compound, system, functional, shortest nonbonded distance from adsorbate N to surface Ge [Å]
"pyridine adsorbed on Ge(100)-(2×1), with one H on each dimer atom", "coverage 0.78 per nm², intact", r²SCAN+rVV10, 3.55